Simulation summary

compound	space group	theory	ρ_calc [g/cm³]	average nearest-neighbour interatomic distance [Å]	lattice constant a [Å]	average Zr-site bond length (first coordination sphere) [Å]
SnZr5N8	F-43m	GGA-PBE	5.927	2.142	9.165	2.204